| formula | symmetry | case | theory | remark | electron band mass [m_e] | lab value |
|---|---|---|---|---|---|---|
| indium vanadium oxide (InVO₄) | I4₁/a, No. 88 | [100]–[001] shear strain: +3% | GLLB-SC | - | 1.25 | - |
| MnHfF6 | R-3 | - | vdW-DF-cx | doubtful | 2.20 | - |
| AcInOSe2 | P4/nmm | on the lattice of AcInOS2 | DFT (PBEsol) | doubtful: the gap is so narrow that the bands may be inverted | 0.88 | - |
| bcc Ar | Im-3m | - | rVV10 | - | 0.54 | Ar (solid, Fm-3m): electron mass = 0.5 m_e (from Wannier series of Xe impurity, impurity exciton spectra) |